First-principles data

compound & system & functional & remark & result \\
\hline
clean (100)-oriented TiN surface & reaction C6H4N3* + H2 → benzotriazole + H* at a full inhibitor layer of benzotriazole (bound by benzotriazole → C6H4N3* + ½ H2; 5.0 per nm²), 1.78 nm² supercell & r2SCAN+rVV10 & this method missed its lab check on layers' densities and losses & activation energy from the adsorbed state 0.55 eV; TS energy relative to separated reactants 0.37 eV; reaction energy from the separated reactants to the adsorbed products -0.15 eV; net reaction energy with reactants and products at infinite separation 1.91 eV; by-product desorption energy 2.06 eV \\
methylated amorphous SiO2 (a model of SiOCH), with 2.8 Si-CH3 and 1.4 OH per nm², carrying the product of O-H* + Ru(EtCp)(NC4H4) → O-Ru(EtCp)* + pyrrole & reaction Ru(EtCp)* + H2 → RuH(EtCp)* + H* (with that H on an atom that held the fragment), 1.45 nm² supercell & optB88-vdW//r2SCAN+rVV10 & not checked against measurements; one patch of a glass that a learned potential made; the reference surface relaxed to a lower form; the slab may have a lower form & activation energy from the adsorbed state 1.12 eV; TS energy relative to separated reactants 0.64 eV; reaction energy from the separated reactants to the adsorbed products 0.57 eV \\